First-principles data

We ran r2SCAN on MgZr$_{3}$ in Pm-3m and found that its K$_{0}$ is 80 GPa.
When YThW$_{2}$N$_{6}$ in Imm2 is calculated with r2SCAN, the shear modulus μ is 124.4 GPa.